Relaxed structures from a DFT study of these cases:
- an O vacancy with added 2 H near the interface of amorphous HfO2 on amorphous SiO2
- an O vacancy near the interface of amorphous HfO2 on amorphous SiO2

They can include metastable forms and reference structures, such as a clean host or a free molecule. Learned potentials proposed many of the starting structures, and made any amorphous part.

A periodic cell (H2Hf40O149Si35, charge +3, net moment 1 μB), relaxed in r2SCAN:
226
Lattice="11 0 0 0 11 0 0 0 24.3671" pbc="T T T"
Hf 8.01 7.432 0.007
Si 8.155 2.446 0.212
O 7.222 3.789 0.162
Hf 3.321 10.72 0.258
O 1.391 3.054 0.46
O 0.979 8.68 0.569
O 7.128 1.325 0.935
Hf 4.384 7.575 0.912
O 9.476 2.831 1.128
O 9.176 8.828 1.14
O 6.266 8.122 1.2
Hf 10.833 10.278 1.206
O 1.607 0.333 1.344
Hf 0.043 4.42 1.266
Hf 7.381 10.109 1.41
O 8.502 6.27 1.746
O 4.01 0.879 1.933
O 9.184 0.238 1.999
O 3.471 9.278 1.966
Hf 2.275 2.14 2.174
O 0.291 6.24 2.324
Hf 5.75 1.923 2.546
O 4.236 3.309 2.506
O 3.391 6.719 2.468
O 1.628 4.08 2.781
Hf 9.464 7.782 2.927
O 0.143 9.086 2.927
O 5.962 10.766 2.932
O 7.438 2.982 2.994
O 7.843 9.012 3.126
O 0.357 1.812 3.173
Hf 9.282 1.921 3.154
O 9.803 4.174 3.225
Hf 7.823 5.003 3.236
Hf 1.656 7.736 3.209
Hf 3.872 5.045 3.57
Hf 3.82 10.483 3.554
O 5.889 5.43 3.653
O 2.659 1.111 4.082
Hf 0.282 5.115 4.314
O 8.085 0.594 4.373
O 8.368 6.615 4.392
O 10.886 7.223 4.504
O 2.796 8.857 4.515
O 2.12 6.057 4.588
O 5.5 1.866 4.694
Hf 6.947 9.767 4.706
H 6.412 1.648 4.973
Hf 1.022 1.806 5.161
O 4.906 10.154 5.244
O 9.898 2.207 5.282
O 3.788 3.878 5.263
O 6.113 8.018 5.425
O 1.228 3.799 5.543
O 7.572 4.343 5.482
O 4.381 6.244 5.604
O 8.863 9.168 5.571
O 0.209 0.038 5.829
Hf 6.434 6.071 5.794
O 10.096 5.256 6.039
Hf 9.114 0.272 6.112
Hf 9.66 7.355 6.144
Hf 4.098 8.325 6.102
Hf 4.284 2.372 6.447
Hf 2.651 5.203 6.526
H 5.052 10.874 6.536
Hf 9.038 3.57 6.626
O 2.384 1.653 6.748
O 8.064 1.724 7.096
O 7.96 6.711 7.078
O 0.31 8.03 7.155
O 4.992 0.5 7.329
O 3.065 7.052 7.424
O 2.676 9.806 7.378
Hf 0.689 10.013 7.481
O 5.744 2.936 7.717
O 3.343 3.758 7.895
O 5.009 8.795 7.88
O 9.627 10.462 7.91
O 10.959 3.045 7.951
O 1.183 5.487 7.975
O 5.758 5.793 8.069
Hf 6.669 1.206 8.525
O 8.714 4.21 8.54
Hf 1.745 2.236 8.629
Hf 1.587 7.366 8.785
O 0.808 0.496 8.893
Hf 7.765 6.086 8.986
Hf 3.926 10.287 8.98
Hf 10.767 4.633 9.24
Hf 5.003 4.115 9.326
O 9.756 6.493 9.264
Hf 4.858 7.383 9.329
O 3.45 1.305 9.397
O 0.378 8.952 9.541
O 3.114 8.484 9.644
O 6.026 10.527 9.598
O 8.389 1.337 9.713
O 6.891 7.685 9.752
O 3.749 5.808 9.936
Hf 9.935 10.924 9.879
O 5.956 2.314 10.137
O 1.312 3.517 10.279
O 6.771 4.755 10.254
O 1.02 6.249 10.479
Hf 7.944 3.114 10.714
O 9.002 9.296 10.697
Hf 10.365 7.7 10.911
O 3.892 3.645 11.038
O 9.821 3.813 10.959
Hf 6.984 9.371 11.062
O 5.056 8.344 11.245
O 3.786 10.574 11.239
O 10.684 0.964 11.304
Hf 4.11 1.66 11.429
Hf 2.53 5.099 11.533
O 8.921 6.654 11.863
Hf 0.212 2.674 12.01
O 7.354 10.991 12.085
Si 4.122 9.302 12.199
O 2.296 1.88 12.337
O 7.774 2.543 12.532
O 0.351 7.87 12.566
O 5.378 1.55 12.882
O 1.06 4.391 13.008
O 3.477 5.928 13.019
O 7.243 8.223 12.962
O 2.912 8.681 13.047
Si 6.961 1.225 13.056
Si 8.376 7.057 13.317
O 5.239 9.754 13.322
Si 1.838 1.429 13.883
O 0.319 1.945 13.857
O 1.992 10.86 13.99
Si 0.053 7.633 14.137
Si 6.146 8.686 14.149
O 9.679 4.199 14.244
O 7.708 5.857 14.151
O 9.444 7.809 14.276
Si 4.324 6.046 14.399
O 5.341 7.33 14.388
Si 2.305 9.358 14.417
Si 0.264 4.608 14.485
O 7.397 0.901 14.562
O 5.079 4.621 14.594
O 0.454 6.187 14.692
O 2.833 2.168 14.885
O 0.941 8.698 14.944
Si 8.417 4.767 15.143
O 7.033 9.39 15.287
O 3.409 9.297 15.588
O 7.242 3.799 15.719
O 0.723 3.885 15.839
O 3.488 6.297 15.773
Si 7.658 10.859 15.75
Si 5.626 3.908 15.962
O 9.21 10.924 16.221
O 4.978 2.447 16.252
Si 3.432 1.996 16.386
O 9.145 5.455 16.406
O 3.131 0.506 16.899
O 0.331 1.408 16.867
O 6.821 0.289 17.046
Si 0.922 2.926 17.131
Si 3.384 9.935 17.084
O 5.101 4.816 17.213
Si 4.243 6.206 17.223
O 2.527 2.916 17.364
O 5.377 7.342 17.439
Si 10.029 0.611 17.458
O 4.786 9.823 17.796
Si 8.966 5.675 17.997
O 2.381 9.078 18.014
Si 6.204 10.381 18.211
O 9.198 1.743 18.299
O 7.683 6.554 18.258
O 3.148 6.49 18.378
O 0.189 3.458 18.473
O 7.077 9.053 18.532
O 10.257 6.435 18.577
Si 6.5 7.537 18.592
O 10.345 10.456 18.558
O 8.714 4.271 18.749
Si 9.729 3.071 19.074
Si 2.618 7.87 19.083
O 6.056 0.294 19.51
O 1.24 7.572 19.806
Si 10.716 7.133 19.949
O 5.95 7.158 20.074
Si 9.913 10.094 20.082
O 3.648 8.353 20.258
O 9.867 8.487 20.275
O 8.478 10.718 20.501
Si 7.094 0.524 20.699
O 9.773 2.885 20.701
O 7.316 2.106 20.831
Si 4.772 7.552 21.104
O 0.018 10.771 21.076
O 10.589 6.052 21.174
Si 8.464 2.873 21.65
O 4.068 6.242 21.755
O 6.345 0.044 22.043
O 7.909 4.34 22.044
O 5.438 8.528 22.252
Si 0.534 0.24 22.513
O 1.133 1.759 22.477
Si 10.815 6.418 22.736
O 1.167 7.374 22.676
O 2.725 4.029 22.759
O 5.303 4.146 22.762
Si 3.981 5.088 22.9
O 1.815 10.189 22.93
Si 6.115 9.797 22.99
O 8.666 2.091 23.086
Si 6.781 4.626 23.172
O 9.546 7.254 23.231
Si 2.155 2.644 23.387
O 6.768 6.178 23.535
Si 1.718 8.596 23.519
O 7.523 9.395 23.728
O 10.521 10.965 23.725
O 10.989 5.225 23.847
O 3.285 1.611 23.917
O 3.308 8.582 23.871
O 3.992 5.864 24.33
O 5.298 10.33 24.312

A periodic cell (H2Hf40O149Si35, charge +1, net moment 1 μB), relaxed in r2SCAN:
226
Lattice="11 0 0 0 11 0 0 0 24.3671" pbc="T T T"
O 7.055 3.688 0.101
Si 8.01 2.368 0.204
Hf 8.052 7.344 0.158
Hf 3.342 10.758 0.231
O 1.226 3.261 0.592
O 0.863 8.725 0.649
O 7.037 1.252 0.934
Hf 4.348 7.591 0.89
O 9.321 2.78 1.117
Hf 10.614 4.589 1.163
O 6.259 8.015 1.206
O 1.668 0.274 1.305
O 9.062 8.71 1.403
Hf 7.265 10.082 1.441
Hf 10.842 10.414 1.439
O 8.737 5.831 1.525
O 4.014 0.894 1.89
O 3.509 9.296 1.859
O 8.998 0.118 2.034
Hf 2.265 2.103 2.088
O 0.663 5.84 2.31
O 4.155 3.379 2.538
O 3.444 6.689 2.461
Hf 5.659 1.959 2.713
O 5.873 10.799 2.937
O 0.138 1.304 2.982
O 7.381 3 3.007
O 0.198 9.12 3.049
Hf 9.227 1.854 3.149
Hf 7.924 4.956 3.227
Hf 1.622 7.604 3.206
O 9.82 4.091 3.262
O 7.508 9.06 3.256
O 1.483 3.41 3.43
Hf 9.333 8.255 3.398
Hf 3.752 10.446 3.503
O 5.996 5.492 3.639
Hf 4.025 5.101 3.67
O 2.552 0.983 3.947
O 8.345 6.653 4.349
O 8.155 0.553 4.425
Hf 0.389 4.939 4.36
O 10.91 7.077 4.413
O 2.842 8.708 4.4
O 5.338 1.711 4.647
O 2.186 5.96 4.598
Hf 6.727 10.044 4.774
Hf 1.112 1.898 5.027
O 9.985 2.266 5.218
O 4.747 10.179 5.216
O 3.894 3.893 5.338
O 9.217 9.109 5.305
O 7.657 4.411 5.485
O 4.486 6.304 5.54
O 6.201 8.179 5.526
Hf 6.558 6.206 5.699
O 1.293 3.819 5.847
O 0.309 0.142 5.892
Hf 9.259 0.237 6.098
O 10.167 5.265 6.056
Hf 4.131 8.377 6.098
Hf 9.853 7.285 6.216
Hf 4.445 2.214 6.349
Hf 9.085 3.567 6.631
Hf 2.766 5.166 6.567
H 7.38 10.536 6.588
O 2.454 1.617 6.663
O 8.238 1.734 7.084
O 8.063 6.806 7.059
O 2.725 9.612 7.109
O 0.446 8.026 7.158
O 3.236 7.007 7.493
O 4.973 0.595 7.627
O 5.867 3.028 7.604
Hf 0.81 10.09 7.562
O 5.073 8.893 7.937
O 9.653 10.307 7.861
O 10.889 3.136 7.975
O 3.391 3.74 7.96
O 1.246 5.495 8.009
O 5.807 5.842 8.068
Hf 6.726 1.274 8.381
Hf 1.749 2.336 8.478
O 8.704 4.259 8.537
H 6.363 9.72 8.648
O 0.581 0.709 8.831
Hf 1.68 7.366 8.765
Hf 3.651 10.401 8.809
Hf 7.771 6.097 8.934
Hf 10.777 4.683 9.247
Hf 5.033 4.136 9.255
O 9.771 6.538 9.27
Hf 4.869 7.448 9.318
O 6.711 10.343 9.341
O 3.205 1.353 9.504
O 0.474 8.956 9.53
O 3.141 8.535 9.648
O 8.422 1.457 9.691
Hf 9.867 0.03 9.81
O 6.935 7.685 9.755
O 3.769 5.851 9.933
O 5.925 2.279 10.054
O 1.327 3.557 10.26
O 6.781 4.773 10.254
O 1.057 6.278 10.478
Hf 7.94 3.154 10.708
O 9.136 9.335 10.763
Hf 10.464 7.74 10.888
O 3.939 3.694 11.029
O 9.826 3.822 10.966
Hf 7.161 9.264 11.107
O 4.035 10.623 11.136
O 10.645 0.916 11.345
O 5.152 8.348 11.267
Hf 4.113 1.709 11.38
Hf 2.554 5.119 11.485
Hf 0.247 2.649 11.915
O 8.968 6.74 11.886
O 7.25 0.002 11.991
Si 4.238 9.372 12.15
O 2.31 1.849 12.332
O 7.738 2.534 12.517
O 0.424 7.861 12.573
O 5.343 1.575 12.902
O 2.945 8.842 12.949
Si 6.916 1.217 13.017
O 1.061 4.381 12.967
O 3.46 5.977 13.011
O 7.308 8.262 13.05
Si 8.45 7.092 13.356
O 5.274 9.774 13.371
O 0.319 2.034 13.828
Si 1.818 1.469 13.876
Si 0.127 7.603 14.132
O 1.873 10.899 14.069
O 9.667 4.184 14.247
O 7.748 5.894 14.169
Si 6.158 8.697 14.192
O 9.525 7.828 14.317
Si 0.268 4.561 14.438
Si 4.312 6.07 14.376
O 5.356 7.334 14.395
Si 2.335 9.406 14.36
O 7.408 0.836 14.507
O 5.064 4.642 14.581
O 0.463 6.14 14.674
O 2.82 2.202 14.881
O 1.057 8.628 14.941
Si 8.427 4.773 15.142
O 7.028 9.379 15.366
O 3.46 9.369 15.52
O 7.23 3.821 15.711
O 0.718 3.901 15.836
O 3.475 6.323 15.754
Si 7.656 10.866 15.758
Si 5.614 3.935 15.945
O 4.961 2.479 16.256
O 9.204 10.944 16.259
Si 3.41 2.03 16.38
O 9.156 5.443 16.414
O 3.104 0.541 16.895
O 0.314 1.457 16.868
Si 3.385 9.969 17.026
O 6.827 0.333 17.053
Si 0.908 2.969 17.139
O 5.095 4.851 17.197
Si 4.219 6.23 17.203
O 2.515 2.949 17.373
O 5.33 7.385 17.438
Si 10.011 0.683 17.473
O 4.782 9.869 17.744
O 2.388 9.084 17.937
Si 8.956 5.742 17.983
O 7.648 6.602 18.182
Si 6.183 10.42 18.205
O 9.153 1.839 18.253
O 3.114 6.497 18.355
O 0.173 3.497 18.488
O 10.226 6.565 18.524
O 7.037 9.084 18.549
Si 6.465 7.565 18.581
O 10.385 10.605 18.629
O 8.723 4.371 18.797
Si 2.615 7.902 19.038
Si 9.7 3.131 19.084
O 5.987 0.318 19.509
O 1.234 7.642 19.769
Si 10.696 7.245 19.905
O 5.929 7.143 20.055
Si 9.898 10.213 20.133
O 3.667 8.394 20.187
O 9.875 8.603 20.25
O 8.424 10.785 20.444
Si 7.028 0.541 20.703
O 9.697 2.884 20.699
O 7.22 2.125 20.84
O 10.515 6.17 21.114
Si 4.739 7.559 21.077
O 10.897 10.885 21.225
Si 8.387 2.874 21.66
O 3.962 6.272 21.682
O 7.844 4.343 22.044
O 6.338 10.978 22.04
O 5.418 8.491 22.244
O 0.992 1.861 22.636
Si 0.421 0.326 22.681
O 5.219 4.216 22.675
Si 10.675 6.565 22.679
O 1.034 7.505 22.683
O 2.604 4.106 22.779
Si 3.89 5.137 22.857
Si 6.152 9.723 23.002
O 1.727 10.281 23.003
O 8.582 2.058 23.069
Si 6.7 4.625 23.17
O 9.423 7.428 23.155
Si 1.989 2.799 23.526
O 6.769 6.156 23.596
Si 1.604 8.677 23.6
O 10.779 5.315 23.721
O 7.528 9.332 23.774
O 10.454 0.025 23.915
O 3.211 8.619 23.85
O 3.123 1.799 24.123
O 3.93 5.919 24.265
O 5.301 10.265 24.297

A periodic cell (H2Hf40O149Si35, charge +2), relaxed in r2SCAN:
226
Lattice="11 0 0 0 11 0 0 0 24.3671" pbc="T T T"
Hf 8.038 7.464 0.098
Si 8.171 2.484 0.221
O 7.269 3.847 0.164
Hf 3.348 10.755 0.234
O 1.486 3.08 0.46
O 0.986 8.692 0.609
O 7.123 1.38 0.94
Hf 4.378 7.592 0.922
O 9.507 2.851 1.113
O 6.251 8.139 1.183
O 9.144 8.897 1.223
Hf 10.836 10.313 1.228
O 1.626 0.356 1.309
Hf 0.106 4.423 1.264
Hf 7.348 10.181 1.408
O 4.01 0.926 1.893
O 8.52 6.396 1.861
O 3.5 9.306 1.932
O 9.181 0.282 1.972
Hf 2.295 2.149 2.202
O 0.474 6.179 2.272
O 4.253 3.338 2.536
O 3.407 6.739 2.484
Hf 5.758 1.966 2.589
O 1.661 4.036 2.842
O 7.45 3.037 2.981
O 0.124 9.139 2.965
O 5.907 10.854 2.96
O 0.363 1.794 3.148
Hf 9.284 1.954 3.147
Hf 9.33 8.025 3.126
O 7.676 9.116 3.129
O 9.826 4.218 3.192
Hf 1.603 7.721 3.177
Hf 7.853 5.054 3.256
Hf 3.805 10.486 3.531
Hf 3.896 5.082 3.602
O 5.909 5.457 3.658
O 2.68 1.128 4.08
O 8.098 0.651 4.314
Hf 0.322 5.102 4.299
O 10.86 7.176 4.449
O 8.288 6.639 4.476
O 2.793 8.849 4.481
O 2.129 6.069 4.616
O 5.542 1.914 4.737
Hf 6.851 9.857 4.788
H 6.46 1.725 5.021
Hf 1.012 1.81 5.143
O 9.915 2.244 5.245
O 3.784 3.88 5.274
O 8.992 9.086 5.314
O 4.837 10.19 5.264
O 7.58 4.354 5.505
O 6.1 8.069 5.483
O 1.233 3.802 5.571
O 4.396 6.248 5.596
O 0.218 0.025 5.74
Hf 6.462 6.11 5.793
O 10.116 5.267 6.022
Hf 9.057 0.259 6.077
Hf 4.069 8.326 6.105
Hf 9.672 7.327 6.152
Hf 4.274 2.361 6.441
Hf 2.655 5.189 6.537
Hf 9.064 3.574 6.611
H 4.971 10.87 6.582
O 2.366 1.632 6.734
O 8.145 1.756 7.098
O 7.976 6.742 7.114
O 0.335 8.005 7.131
O 4.882 0.482 7.378
O 3.081 7.023 7.444
O 2.679 9.739 7.37
Hf 0.695 10.005 7.364
O 5.767 2.875 7.689
O 9.648 10.365 7.833
O 3.353 3.722 7.899
O 4.993 8.765 7.895
O 10.967 3.039 7.952
O 1.187 5.475 7.988
O 5.772 5.757 8.073
Hf 6.706 1.099 8.394
O 8.732 4.195 8.533
Hf 1.74 2.201 8.613
O 0.801 0.452 8.802
Hf 1.58 7.368 8.78
Hf 7.763 6.044 8.996
Hf 3.913 10.256 8.998
Hf 10.771 4.611 9.247
Hf 5.027 4.052 9.315
O 9.754 6.465 9.286
Hf 4.851 7.347 9.325
O 3.397 1.262 9.425
O 0.358 8.931 9.546
O 6.003 10.479 9.6
O 8.382 1.222 9.669
O 3.103 8.449 9.665
O 6.877 7.624 9.784
Hf 9.966 10.834 9.805
O 3.765 5.762 9.941
O 5.941 2.236 10.103
O 6.788 4.677 10.242
O 1.323 3.498 10.277
O 1.028 6.238 10.487
Hf 7.941 3.006 10.65
O 8.992 9.254 10.678
O 9.814 3.742 10.935
Hf 10.365 7.673 10.917
O 3.906 3.608 11.034
Hf 6.975 9.349 11.031
O 10.715 0.92 11.213
O 5.051 8.315 11.26
O 3.779 10.545 11.257
Hf 4.138 1.629 11.411
Hf 2.535 5.061 11.508
O 8.94 6.625 11.901
Hf 0.217 2.616 11.971
O 7.336 10.937 12.104
Si 4.119 9.273 12.211
O 2.31 1.852 12.33
O 7.793 2.486 12.49
O 0.344 7.901 12.573
O 5.386 1.533 12.892
Si 6.965 1.194 13.046
O 1.031 4.353 12.984
O 3.462 5.893 13.017
O 7.239 8.204 12.968
O 2.914 8.648 13.07
Si 8.377 7.052 13.338
O 5.218 9.735 13.347
O 0.312 1.892 13.824
Si 1.841 1.405 13.866
O 2.008 10.838 14.009
Si 0.05 7.632 14.136
Si 6.14 8.665 14.146
O 7.705 5.868 14.193
O 9.654 4.18 14.253
O 9.444 7.814 14.296
Si 4.309 6.03 14.391
O 5.331 7.31 14.388
Si 2.314 9.335 14.434
Si 0.244 4.588 14.45
O 7.41 0.891 14.558
O 5.07 4.61 14.602
O 0.438 6.168 14.657
O 2.815 2.16 14.882
O 0.951 8.671 14.966
Si 8.412 4.761 15.163
O 7.023 9.373 15.291
O 3.411 9.281 15.616
O 7.231 3.8 15.744
Si 7.639 10.845 15.747
O 0.715 3.873 15.808
O 3.472 6.288 15.767
Si 5.613 3.909 15.973
O 9.184 10.906 16.246
O 4.956 2.453 16.269
Si 3.409 1.995 16.383
O 9.16 5.432 16.427
O 3.114 0.504 16.901
O 0.304 1.411 16.857
O 6.777 0.288 17.023
Si 0.897 2.929 17.11
Si 3.368 9.936 17.103
O 5.09 4.828 17.22
Si 4.228 6.215 17.215
O 2.5 2.913 17.36
O 5.354 7.362 17.427
Si 10.01 0.615 17.462
O 4.754 9.84 17.854
Si 8.95 5.68 18.009
O 2.355 9.082 18.028
O 7.66 6.564 18.22
Si 6.188 10.396 18.214
O 9.175 1.751 18.294
O 0.157 3.474 18.445
O 3.136 6.499 18.375
O 7.068 9.068 18.516
O 10.227 6.448 18.61
Si 6.486 7.553 18.574
O 10.353 10.476 18.569
O 8.687 4.283 18.771
Si 9.708 3.079 19.071
Si 2.606 7.873 19.093
O 6.071 0.321 19.506
O 1.233 7.562 19.819
Si 10.702 7.148 19.976
O 5.948 7.178 20.06
Si 9.922 10.12 20.095
O 3.642 8.36 20.259
O 9.87 8.514 20.289
O 8.485 10.744 20.498
Si 7.102 0.548 20.703
O 9.774 2.889 20.695
O 7.317 2.131 20.835
Si 4.779 7.573 21.103
O 0.023 10.799 21.086
O 10.564 6.085 21.21
Si 8.469 2.896 21.654
O 4.085 6.257 21.748
O 6.362 0.052 22.042
O 7.93 4.372 22.035
O 5.45 8.554 22.239
Si 0.528 0.256 22.534
O 1.113 1.782 22.5
O 2.758 4.035 22.726
O 1.172 7.388 22.703
O 5.342 4.189 22.768
Si 10.816 6.439 22.773
Si 4.002 5.105 22.897
O 1.801 10.198 22.942
Si 6.145 9.804 22.995
O 8.662 2.113 23.086
Si 6.82 4.678 23.177
O 9.577 7.287 23.31
Si 2.194 2.649 23.364
O 6.819 6.227 23.543
Si 1.719 8.614 23.551
O 7.548 9.411 23.738
O 10.507 10.965 23.733
O 3.335 1.59 23.793
O 0 5.212 23.838
O 3.316 8.605 23.864
O 3.991 5.881 24.322
O 5.336 10.355 24.316

A periodic cell (H2Hf40O149Si35, charge +2), relaxed in r2SCAN:
226
Lattice="11 0 0 0 11 0 0 0 24.3671" pbc="T T T"
Hf 8.066 7.414 0.019
Si 7.982 2.376 0.201
O 7.069 3.752 0.172
Hf 3.307 10.73 0.227
O 0.78 8.705 0.525
O 1.217 3.239 0.558
O 7 1.268 0.931
Hf 4.336 7.576 0.896
O 9.3 2.796 1.103
Hf 10.657 4.597 1.073
O 6.253 8.009 1.201
O 1.627 0.219 1.311
O 8.791 5.826 1.28
O 9.029 8.689 1.382
Hf 7.235 10.063 1.441
Hf 10.8 10.342 1.352
O 3.968 0.857 1.892
O 3.44 9.243 1.883
O 8.988 0.115 1.987
Hf 2.211 2.068 2.072
O 0.63 5.845 2.288
O 4.12 3.339 2.515
O 3.442 6.672 2.491
Hf 5.622 1.932 2.692
Hf 7.866 4.932 2.816
O 5.832 10.769 2.915
O 0.14 1.368 2.961
O 7.36 2.974 3.012
O 0.169 9.047 2.991
Hf 9.214 1.842 3.112
O 9.728 4.133 3.204
Hf 1.632 7.575 3.242
O 7.522 9.07 3.265
O 1.473 3.433 3.411
Hf 9.322 8.195 3.384
Hf 3.692 10.422 3.503
O 5.989 5.338 3.595
Hf 3.979 5.04 3.67
O 2.538 0.988 3.951
O 8.237 6.479 4.137
Hf 0.309 4.934 4.313
O 8.138 0.529 4.388
O 10.854 7.037 4.436
O 2.746 8.725 4.476
O 5.333 1.688 4.631
O 2.142 5.934 4.597
Hf 6.676 10.06 4.753
Hf 1.091 1.915 5
O 9.964 2.233 5.204
O 4.694 10.156 5.201
O 3.821 3.854 5.334
O 9.22 9.002 5.303
Hf 6.586 6.234 5.505
O 4.523 6.282 5.497
O 6.176 8.187 5.457
O 0.283 0.089 5.765
O 1.174 3.831 5.833
O 7.453 4.288 6.003
O 10.027 5.221 6
Hf 9.225 0.231 6.06
Hf 4.134 8.346 6.122
Hf 4.392 2.149 6.325
Hf 9.864 7.26 6.278
H 6.767 3.73 6.467
O 2.398 1.634 6.647
Hf 2.689 5.132 6.572
H 7.396 10.492 6.566
Hf 9.291 3.467 6.776
O 8.014 6.811 6.989
O 8.254 1.702 7.108
O 0.49 8.009 7.131
O 2.78 9.763 7.348
O 3.106 7.008 7.374
Hf 0.814 10.04 7.382
O 5.011 0.534 7.494
O 5.842 2.958 7.567
O 9.708 10.306 7.802
O 5.084 8.733 7.897
O 3.37 3.705 7.96
O 1.209 5.473 8.023
O 10.928 3.053 8.05
O 5.761 5.8 8.153
Hf 6.706 1.165 8.418
Hf 1.827 2.269 8.553
O 8.778 4.218 8.623
O 0.809 0.524 8.749
Hf 1.71 7.366 8.818
Hf 7.758 6.065 8.883
Hf 4.058 10.322 8.928
O 9.78 6.536 9.186
Hf 5.042 4.106 9.256
Hf 10.809 4.684 9.333
Hf 4.927 7.377 9.373
O 3.357 1.277 9.452
O 0.473 8.938 9.504
O 3.202 8.496 9.641
O 6.144 10.492 9.587
O 8.456 1.304 9.688
O 6.978 7.642 9.782
Hf 10.005 10.942 9.772
O 3.713 5.83 9.913
O 5.979 2.281 10.019
O 6.815 4.726 10.233
O 1.368 3.52 10.289
O 1.022 6.245 10.505
O 9.075 9.336 10.639
Hf 7.98 3.093 10.657
Hf 10.405 7.738 10.858
O 3.974 3.662 11.02
O 9.858 3.784 10.999
Hf 7.072 9.37 11.03
O 10.81 0.911 11.226
O 3.907 10.585 11.227
O 5.143 8.343 11.279
Hf 4.14 1.672 11.406
Hf 2.575 5.075 11.509
O 8.985 6.684 11.851
Hf 0.261 2.628 11.972
O 7.38 10.956 12.124
Si 4.198 9.318 12.198
O 2.354 1.892 12.347
O 7.806 2.519 12.486
O 0.357 7.959 12.532
O 5.413 1.562 12.863
Si 6.99 1.222 13.046
O 1.091 4.357 12.995
O 3.514 5.939 12.995
O 7.285 8.235 12.972
O 2.95 8.704 13.006
Si 8.418 7.066 13.298
O 5.256 9.763 13.376
O 0.343 1.925 13.835
Si 1.872 1.446 13.881
O 2.041 10.88 13.997
O 7.74 5.853 14.11
Si 0.079 7.657 14.093
O 9.7 4.184 14.239
Si 6.19 8.693 14.157
O 9.474 7.811 14.279
Si 0.286 4.61 14.449
Si 4.351 6.061 14.374
O 5.389 7.33 14.404
Si 2.34 9.365 14.377
O 7.408 0.928 14.572
O 5.091 4.629 14.584
O 0.478 6.195 14.611
O 2.833 2.218 14.893
O 0.983 8.698 14.917
Si 8.433 4.767 15.111
O 7.071 9.405 15.304
O 3.435 9.306 15.557
O 7.252 3.817 15.713
O 3.489 6.311 15.737
O 0.74 3.941 15.84
Si 7.678 10.883 15.756
Si 5.635 3.928 15.954
O 9.231 10.965 16.236
O 4.98 2.473 16.27
Si 3.427 2.032 16.39
O 9.156 5.468 16.37
O 3.11 0.535 16.874
O 0.327 1.482 16.864
Si 3.386 9.966 17.036
O 6.861 0.307 17.071
Si 0.925 2.99 17.139
O 5.105 4.852 17.197
Si 4.218 6.225 17.196
O 2.531 2.954 17.379
Si 10.021 0.703 17.458
O 5.317 7.386 17.452
O 4.791 9.869 17.735
Si 8.956 5.755 17.941
O 2.386 9.107 17.966
O 7.638 6.595 18.16
Si 6.19 10.407 18.211
O 9.167 1.855 18.25
O 3.097 6.496 18.334
O 0.19 3.513 18.491
O 10.224 6.596 18.461
Si 6.462 7.553 18.585
O 7.033 9.071 18.576
O 10.365 10.608 18.609
O 8.741 4.39 18.771
Si 2.612 7.898 19.031
Si 9.71 3.15 19.075
O 5.978 0.315 19.508
O 1.222 7.653 19.749
Si 10.685 7.256 19.849
O 5.939 7.122 20.065
Si 9.877 10.212 20.106
O 3.662 8.366 20.192
O 9.852 8.601 20.223
O 8.414 10.796 20.464
Si 7.013 0.558 20.698
O 9.682 2.909 20.697
O 7.203 2.145 20.824
O 10.514 6.154 21.042
Si 4.746 7.545 21.074
O 10.902 10.874 21.185
Si 8.368 2.889 21.646
O 3.989 6.258 21.706
O 6.305 0.019 22.044
O 7.838 4.355 22.072
O 5.41 8.506 22.235
Si 0.428 0.323 22.629
O 1 1.857 22.59
Si 10.725 6.55 22.594
O 1.085 7.485 22.588
O 5.223 4.19 22.726
O 2.619 4.086 22.773
Si 3.896 5.123 22.872
Si 6.117 9.752 22.985
O 1.736 10.278 22.962
O 8.527 2.072 23.066
O 9.479 7.426 23.083
Si 6.697 4.645 23.191
Si 1.993 2.777 23.494
Si 1.601 8.665 23.524
O 10.857 5.308 23.641
O 6.741 6.187 23.577
O 7.512 9.371 23.744
O 10.452 0.041 23.864
O 3.195 8.608 23.857
O 3.095 1.762 24.123
O 3.916 5.9 24.288
O 5.277 10.252 24.308
